Calculated properties

We ran PET-MAD-S 1.6 (machine-learned potential) on In3Al2As4Sb (space group R3m) (remark: without LO-TO splitting) and found that its highest phonon wavenumber at q = 0 (without LO–TO splitting) is 371 1/cm.
When TiN (space group P6₃/mmc) (B4-type starting model) is calculated with r2SCAN, the density of states within about 0.2 eV of the Fermi energy is 0.479 states/eV per atom, the ⟨vF⟩ is 4.942 10⁵ m/s, the Drude ħω_p (rms average over x, y and z) is 5.617 eV, the ħω_p,ab is 5.263 eV, the bare c-axis plasma frequency ωp,c is 6.264 eV and the orientation-averaged ρλ product is 8.620 10⁻¹⁶ Ω m². In the lab, TiN (Fm-3m) shows a plasma energy of 7 eV.
We ran r2SCAN on AlPd₂Zr (space group Fm-3m) (lattice fixed to that of ZrPd₂In) and found that its lowest zone-center optical phonon frequency (negative if imaginary) is 35.11 1/cm.
When HPbSeCl (space group C2/m) (+3% biaxial strain in (001), no Poisson relaxation) is calculated with DD-r²SCANH+SOC, the computed bandgap is 2.79 eV.
When ZrNiSb (space group P63mc) is calculated with r²SCAN+rVV10, the E_f is -0.68 eV per atom.
When HfK₂F₄Br₂ (space group C2/m) is calculated with r2SCAN (remark: doubtful), the electron effective mass m* is 0.52 m0.
We ran PET-OMat-S (machine-learned potential) on Hg₂ZnS₃ (space group Cc) and found that its lowest zone-center optical phonon frequency (negative if imaginary) is 27.31 1/cm.
We ran r2SCAN on Zn₃MgNa₂K₂P₄ (space group Fmm2) and found that its ε(0) is 14.4.
When W₄Si₃C (space group Fmm2) is calculated with PBEsol, the density of states within about 0.4 eV of the Fermi energy is 0.355 states/eV per atom, the Hill-averaged shear modulus GH is 109.3 GPa, the Young's modulus (Voigt–Reuss–Hill average) is 285.9 GPa, the highest Γ-point phonon frequency of the simulation cell is 500.9 1/cm, the ΔH_mix relative to WC (P-6m2) and WSi (P-6m2) is 264.6 meV per atom and the Hill-averaged Poisson ratio is 0.307.
When Mg3GaC (space group Pm-3m) is calculated with PBEsol, the density of states within about 0.2 eV of the Fermi energy is 0.340 states/eV per atom, the Hill-averaged shear modulus GH is 43.45 GPa, the Young's modulus (Voigt–Reuss–Hill average) is 107.1 GPa, the elastic constant C11 is 135.0 GPa, the elastic constant C12 is 32.70 GPa and the elastic constant C44 is 38.96 GPa.
When CdPtSn (space group F-43m) is calculated with LDA, the bulk modulus K is 120 GPa.
When GaAuNi₂ (space group P4/mmm) is calculated with PET-OMat-S (machine-learned potential), the E_f is -0.22 eV per atom.
We ran HISS on Rh₃SmC (space group Pm-3m) and found that its density of states within about 0.4 eV of the Fermi energy is 0.924 states/eV per atom, its DOS spin polarization near EF is 85.76 % and its maximum local spin moment is 5.256 μB.
We ran G0W0+BSE on BaAs₂O₄ (space group R-3m) and found that its binding energy of the lowest Q = 0 exciton is 0.661 eV and its n(589 nm) with excitonic effects is 2.676.
We ran PBEsol on CdAg₂SiSe₂Te₂ (space group C2) and found that its bulk modulus K is 49 GPa.
When WNi2 (space group P6/mmm) is calculated with PET-OMAD-S (machine-learned potential), the average volume per atom is 12.0 Å3/atom.
We ran r2SCAN on V₃HfP₂ (space group I4mm) (+0.75% biaxial strain parallel to (110)) and found that its average volume per atom is 14.1 Å3/atom.
We ran LDA on HfZrRu2Sb2 (space group P-4m2) and found that its average volume per atom is 20.1 Å3/atom.
We ran AFQMC on AgI (space group Fm-3m) and found that its atomisation energy per atom is 2.453 eV per atom. In the lab, AgI (phase not stated) shows a cohesive energy of 108.3 kcal/mol.
We ran BEEF-vdW on Ge₂SSeTe₂ (space group P3m1) and found that its average volume per atom is 26.9 Å3/atom.
When AgMgCl₃ (space group P-31m) is calculated with optB88-vdW (remark: doubtful: it includes the strain energy of another functional's geometry), the E_f is -1.51 eV per atom.
When BeBr2 (space group Ibam) is calculated with LDA, the computed smallest valence-to-conduction band gap at the same k-point is 5.104 eV.
When AlV₂C MAX phase (under uniaxial strain of +3% in the [1-100] direction) is calculated with HSE06, the average volume per atom is 11.8 Å3/atom.
We ran r²SCAN+D3(BJ) on Mo₂HfO₈ (space group P-3m1) (-3.6% biaxial strain parallel to (0001)) and found that its average volume per atom is 15.9 Å3/atom.